First-principles data

When the (10$\bar{2}$) face of HfSe$_3$ (space group P2$_1$/m, #11) is calculated with r²SCAN+rVV10, the surface energy σ is 0.4 J/m2. When the (11$\bar{2}$1) face of Ta$_2$CuGa$_3$ (space group P6$_3$/mmc, #194) is calculated with r²SCAN, the surface energy σ is 1.9 J/m2. We ran r²SCAN on the (051) face of Cr$_3$Rh$_7$ (space group Amm2, #38) and found that its surface energy σ is 2.3 J/m2. When the (001) surface of LiWP2O7 (space group C2) is calculated with r²SCAN+U, the surface energy σ is 1.1 J/m2.